[DFT (r2SCAN)] hafnium (space group P63/mmc), one carbon atom captured by a single vacancy, carbon uptake from CH4 with H2 evolution, at a site bordered by 6 Hf, counting the cost of creating the vacancy (remark: not checked against measurements; a site further from the vacancy may bind it more): solution energy without ZPE correction = 1.80 eV, zero-point-corrected energy of solution ΔE_sol = 1.24 eV
[RPBE on r2SCAN geometries] niobium nitride (space group P-6m2), Zr_Nb (remark: not checked against measurements): heat of solution of zirconium (references: bulk Zr and bulk Nb) = -0.29 eV
[PBEsol on r2SCAN geometries] an extra Sn atom in amorphous ZrB2, relaxed from the largest voids, mean over sites (remark: not checked against measurements; a learned potential made the glass): solution energy with respect to elemental bulk Sn = 1.68 eV
[RPBE on r2SCAN geometries] tantalum nitride (space group P-62m), Mg_Ta, lowest of the nonequivalent sites, elemental-reference or zero-vacancy-energy bounds for the rich limits, equilibrium with other compounds disregarded (remark: not checked against measurements; may not be converged with the cell's size): solution energy of Mg under Ta-rich conditions, relative to bulk Mg = 0.41 eV, solution energy of Mg under N-rich conditions, relative to bulk Mg = -1.56 eV